When a free-standing (110) film of 6 cation layers cut from tetragonal (P42/nmc) HfO2 (indexed on a 3.6 × 3.6 × 5.2 Å cell, 1×2 cell, bare, held to its symmetry) is calculated with r2SCAN on r2SCAN+rVV10 geometries (remark: not checked against measurements; keeps its phase only while its symmetry is held), the surface energy (mean of both faces) is 1.93 J/m2, the energy relative to the bulk monoclinic (P21/c) phase is 668.3 meV per cation and the magnitude of the difference between its faces' vacuum levels is 0.00 eV.
When the band of the bend of OH bonded to three Al (the higher in wavenumber of 2 such; 5 modes per cell) on hydroxylated (1-102) surface of α-Al2O3 at OH coverages of 4.1 nm⁻² (terminal) and 4.1 nm⁻² (bridging) (A_cell = 1.2 nm²) is calculated with rev-vdW-DF2 (remark: such values missed their lab check in r2SCAN+rVV10), the harmonic wavenumber (intensity-weighted mean) is 1239 cm-1.
When NiAl (Pm-3m) (under a constant hydrostatic tension of 2 GPa, in tension along [111], other stresses relaxed, stress and strain counted from the hydrostatic state) is calculated with r2SCAN meta-GGA (remark: past the first instability in r2SCAN), the strain enthalpy (at 12.5% tensile strain) is 119.2 meV/atom, the strain enthalpy (at 15% tensile strain) is 158.4 meV/atom, the strain enthalpy (at 17.5% tensile strain) is 198.9 meV/atom, the strain enthalpy (at 20% tensile strain) is 240.0 meV/atom, the strain enthalpy (at 22.5% tensile strain) is 281.2 meV/atom and the strain enthalpy (at 25% tensile strain) is 322.4 meV/atom.
When the reaction O-GaMe2* + H → O-GaMe(CH2)* + H2 (hydrogen abstraction by a radical; following O-H* + GaMe3 → O-GaMe2* + CH4; the grafted Ga is bonded to one O and one OH of the surface) on α-cristobalite SiO2(101) with 4.9 single silanols per nm² (1.63 nm² cell) is calculated with r2SCAN+rVV10, the highest occupied level of the slab (before the step, relative to vacuum) is -6.75 eV, the lowest unoccupied level of the slab (before the step, relative to vacuum) is -1.49 eV and the change in the cell's outward dipole (at the transition state, from the surface before the step) is -0.09 e Å.
We ran scalar-relativistic r2SCAN on a neutral Li atom interacting with a neutral Be atom in vacuum (most stable electronic state found within the spin-unrestricted approach) and found that its net number of unpaired spins (2 Å apart) is 1 and its net number of unpaired spins (2.2 Å apart) is 1.
We ran RPBE on rescaled r2SCAN geometries on a H interstitial (H_i) in rhodium aluminide (Pm-3m) (at 1 bar H2, assuming no compound formation) (remark: not checked against measurements) and found that its log10 of the solubility in H atoms per host atom (100 °C) is -22.0, its log10 of the solubility in H atoms per host atom (400 °C) is -13.4 and its log10 of the solubility in H atoms per host atom (800 °C) is -9.4.
We ran r2SCAN+rVV10 on an antipolar o-Hf0.5Zr0.5O2 (211) film (Pbca, freestanding, 4 cation layers thick) (clean slab, Hf and Zr on alternating planes, indexed to a 10.0 × 5.2 × 5.1 Å bulk cell) (remark: not checked against measurements) and found that its mean bond length of O bound to 2 cations (at the face with the lower vacuum level) is 1.99 Å, its mean Bader charge of O bound to 2 cations (at the face with the lower vacuum level) is -1.26 e, its mean bond length of O bound to 3 cations (at the face with the lower vacuum level) is 2.16 Å, its mean Bader charge of O bound to 3 cations (at the face with the lower vacuum level) is -1.34 e, its mean bond length of O bound to 4 cations (at the face with the lower vacuum level) is 2.18 Å and its mean Bader charge of O bound to 4 cations (at the face with the lower vacuum level) is -1.34 e.
We ran LAK on r2SCAN geometries on the nearest metal to an H on metal at an O vacancy holding two H (charge 0) in a-InGaZnO4 (low density, 4.75 g/cc) (remark: such values missed their lab check, which had only other elements; a learned potential made the glass) and found that its size of the quadrupole coupling C_Q of ¹¹⁵In (mean over 5 sites where that is In) is 315 MHz, its size of the quadrupole coupling C_Q of ¹¹⁵In (lowest of 5 sites where that is In) is 189 MHz, its size of the quadrupole coupling C_Q of ¹¹⁵In (highest of 5 sites where that is In) is 467 MHz and its scatter (1σ) of the size of the quadrupole coupling C_Q of ¹¹⁵In (over 5 sites where that is In) is 133 MHz.
We ran PBE0-D3(BJ)//ωB97X-D3(BJ) on the gas-phase dissociative ionization e⁻ + TiCl2(NEt2) → TiCl(NEt2)⁺ + Cl + 2 e⁻ (remark: not checked against measurements) and found that its thermochemical threshold energy at 0 K is 11.02 eV.
When outward N diffusion at Ru(0001) (N coverage 5.2 atoms/nm² (3 per cell), most weakly bound atom moving from its most stable subsurface site (depth ≤ 2.15 Å) to its most stable surface site, the rest staying adsorbed) is calculated with rev-vdW-DF2 + harmonic transition-state theory (remark: not checked against measurements), the log10 of the rate constant in s⁻¹ (200 °C) is 3.6, the log10 of the rate constant in s⁻¹ (300 °C) is 5.3 and the log10 of the rate constant in s⁻¹ (400 °C) is 6.5.
We ran B2GP-PLYP-D3(BJ)//ωB97X-D3(BJ) on gaseous Mo(OH)2 (name: dihydroxomolybdenum) (remark: the singlet is spin-contaminated, so the true gap may differ much) and found that its electronic energy of the singlet relative to the quintet is 0.67 eV.
When Ru(cyclo[CH2CHCHCHCHCH])* dissociation on Al-terminated RuAl(100) (forming Ru* + cyclo[CH2CHCHCHCHCH]*) is calculated with optB88-vdW//rev-vdW-DF2 (remark: this method puts whole depositions too far uphill), the reaction energy (each species adsorbed separately) is 0.59 eV.
We ran r2SCAN on an unrelaxed geometry taken from a crystal on gaseous Pt(C8H5F3NO)2 (C8H5F3NO has SMILES [O-]C(=Cc1ccccn1)C(F)(F)F) (from the crystal with space group P-1, 2 formula units per primitive cell) and found that its energy of the S = 1 state relative to the S = 0 state is 220 kJ/mol.
We ran ωB97M-V//ωB97X-D3(BJ) on the gas-phase dissociative electron attachment e⁻ + SiHMe → SiH⁻ + CH3 (remark: not checked against measurements) and found that its thermochemical threshold energy at 0 K is 2.07 eV.
We ran optB88-vdW//rev-vdW-DF2 on WOF4* + SiH3* → WOF3* + SiH3F* on tetragonal WSi2(112) (Si termination) (remark: this method puts whole depositions too far uphill) and found that its reaction energy (each species adsorbed separately) is -1.13 eV.
We ran r2SCAN+rVV10 on the etch reaction CoCl2(s) + 2 HI(g) → CoI2(g) + 2 HCl(g) of CoCl2 bulk phase (R-3m) and found that its overall reaction energy per atom removed is 1.91 eV.